DFT-HSE06 predicts that Al on Ga's site next to interstitial F in InGaZnO4 (P2/m) (with its cations ordered, net spin 2 μB at charge +1 and 1 μB at charge 0) (remark: the same atoms are lower as another defect) has a transition level ε(0/+1) measured from the VBM of 0.43 eV and a transition level ε(0/+1) measured down from the CBM of 2.59 eV.